Computed values

[DFT (PBEsol)] rubidium aluminate in I-42d, #122 (remark: without LO-TO splitting): top optical phonon = 865 cm-1